At the AFQMC on the volume (with the RPA's size correction) level, Mg(BF4)F (C2/c, no. 15) shows a V0 (AFQMC) of 11.66 Å^3/atom and a relative AFQMC correction to the equilibrium volume of 3.7 %.
At the AFQMC on the volume (with the RPA's size correction) level, MgAl2SiN4 (Pc, no. 7) shows a V0 (AFQMC) of 10.59 Å^3/atom, a relative AFQMC correction to the equilibrium volume of 1.0 % and an AFQMC bulk modulus of 197.1 GPa.
According to AFQMC on the volume (with the RPA's size correction), BaSr2O3 (Immm) has a V0 (AFQMC) of 18.44 Å^3/atom, a relative AFQMC correction to the equilibrium volume of -0.5 % and an AFQMC bulk modulus of 85.9 GPa.
According to AFQMC on the volume (with the RPA's size correction), ordered Sc0.25Al0.75N (Cm, no. 8) has a V0 (AFQMC) of 11.44 Å^3/atom, a relative AFQMC correction to the equilibrium volume of 0.8 % and an AFQMC bulk modulus of 180 GPa.